First-principles data

According to HSE06, LaPdZn (Pnma) has an energy of formation of -0.81 eV/atom.
At the r²SCAN+rVV10 level, a nickel-on-palladium substitution (Ni$_{Pd}$) in AlGa$_{4}$Pd (I4/mcm) (1 in 4) (remark: doubtful) shows a density of states within about 0.4 eV of the Fermi level of 0.232 states/eV per atom.
According to GAM, the (010) surface of AlAu$_{2}$ (Cmc2$_{1}$) (8.8 Å film) (remark: doubtful: it includes the strain energy of another functional's geometry) has a surface energy of 1.04 J/m2.
At the r²SCAN+D3(BJ) level, a sheet of InAt3 (C2/m) (2 layers) shows an ionization energy of 6.00 eV.
According to r2SCAN, a selenium-on-scandium substitution (Se$_{Sc}$) in wolframite-type O$_{4}$ScTa (1 in 4) has a net spin moment of the cell of 1 μB.
According to mBEEF, a two-dimensional structure of S$_{8}$SnTaW$_{2}$ (Cm) (2 layers) has a density of states within about 0.2 eV of the Fermi level of 0.291 states/eV per atom.
According to r2SCAN, In substituting for Sn (site 2 of 3) in Pd5Sn7 (I4mm) (1 in 21) has a density of states within about 0.4 eV of the Fermi level of 0.334 states/eV per atom.
At the SOGGA level, Cu$_{2}$Hf$_{4}$LaN$_{8}$Y (Amm2) shows a volume of 12.0 Å³/atom.
According to PBEsol+DMFT, Ta5Nb3C8 (R-3m) has a largest lasting moment of a d shell in the paramagnet of 0.047 μB and a largest instantaneous moment of a d shell of 1.658 μB.
At the HSE06 level, a neutral zinc-site vacancy (V$_{Zn}$) (site 2 of 4) in SSe$_{6}$Zn$_{7}$ (Imm2) (28-atom cell) (remark: doubtful: the moment doesn't fit the electron count, so bands are partly filled on this k-mesh) shows a calculated widest gap near the Fermi level of 1.778 eV, a calculated gap between filled and empty levels of 0.000 eV, a net spin moment of the cell of 1.25 μB and a largest spin moment on one atom of 0.250 μB.
According to r²SCAN+SOC, the (110) surface of AuMoZr$_{2}$ (P4/mmm) (7.2 Å film) has a calculated band gap of 0.00 eV.
At the HSE06 level, CrRbSe$_{2}$ (R3m) shows a bulk modulus of 47 GPa.
According to r2SCAN, an antimony-on-silicon substitution (Sb$_{Si}$) (site 7 of 11) in C$_{3}$Si$_{11}$ (Cm) (1 in 33) has a lattice constant a of 6.092 Å, a lattice constant b of 3.517 Å, a lattice constant c of 21.14 Å, a mean distance from the doped site to its 4 nearest neighbours of 2.485 Å and a change in volume per atom of 1.112 %.
According to r2SCAN, the (110) surface of CoInRhSc (F$\bar{4}$3m) (4.4 Å film) has a work function of 3.93 eV.
At the HSE06 level, a silicon-on-gallium substitution (Si$_{Ga}$) (4-fold site) in Ga$_{4}$O$_{8}$V (C2/m) (1 in 8) (remark: doubtful) shows a calculated widest gap near the Fermi level of 1.306 eV.
According to SCAN, Al$_{2}$GaTe$_{3}$ (C2/m) has a calculated band gap of 0.00 eV.
At the LDA level, a two-dimensional structure of S$_{2}$SeTeW$_{2}$ (Cm) (1 layer) (remark: doubtful) shows an ionization energy of 5.70 eV.
According to WC, the (001) surface of CuPt$_{2}$ (Cmcm) (9.7 Å film) has a work function of 5.50 eV.
At the PBEsol level, Hf2IrAl8 (P4/mmm) shows a density of states within about 0.4 eV of the Fermi level of 0.366 states/eV per atom.
At the r2SCAN level, TaNbPd12Zn2 (I4/mmm) shows a density of 11.71 g/cm³, a mean distance to the nearest neighbour of 2.748 Å, a lattice constant a of 5.542 Å, a lattice constant c of 15.52 Å, a mean distance from Ta to its 12 nearest neighbours of 2.750 Å and a mean distance from Nb to its 12 nearest neighbours of 2.754 Å.
At the HSE06 level, a neutral manganese-site vacancy (V$_{Mn}$) in a sheet of MnMoO$_{6}$Te (36-atom cell) shows a height between the outermost atoms of 7.702 Å, a mean outward shift of the defect site's first shell of neighbours of 0.129 Å and a largest shift of a host atom of 0.506 Å.
At the LDA level, the (010) surface of PbGe2F6 (C2/m) (10.4 Å film) (remark: doubtful: it includes the strain energy of another functional's geometry) shows a surface energy of 0.10 J/m2.
At the LDA level, the (010) surface of Fe$_{2}$GaMn (Immm) (4.0 Å film) (remark: doubtful: it includes the strain energy of another functional's geometry) shows a surface energy of 2.60 J/m2.
According to r2SCAN, the (100) surface of CuIn (I4/m) (9.4 Å film) has a work function of 4.16 eV.
According to HSE06, a neutral gold-on-silver antisite defect (Au$_{Ag}$) in Ag$_{2}$Au$_{10}$Ca (P$\bar{1}$) (26-atom cell, from the pure elements) (remark: doubtful: it includes the strain energy of another functional's geometry) has a defect formation energy of -0.10 eV.
At the rVV10 level, ZnAs2F12 (P-1) shows a bulk modulus of 25 GPa.
According to r²SCAN-L, the (010) surface of Co2PtNi4 (Imm2) (8.7 Å film) (remark: doubtful: it includes the strain energy of another functional's geometry) has a surface energy of 2.23 J/m2.
At the r2SCAN level, the (100) surface of Ga2SbS4 (I4/m) (7.2 Å film) shows a surface energy of 0.17 J/m2.
According to OFR2, AsF$_{5}$K$_{2}$O (I4mm) has a mean electron mass of 0.81 m_e.
According to rVV10, a two-dimensional structure of GeScSe$_{3}$ (Cmc2$_{1}$) (1 layer) has a calculated band gap of 0.00 eV.
According to HSE06, a (110) film of Zr2MnRh (about 11 Å thick, with Fe for the outermost Mn) has a work function of 4.11 eV.
At the r2SCAN level, GeSiSn (Imma) shows a calculated band gap of 0.00 eV.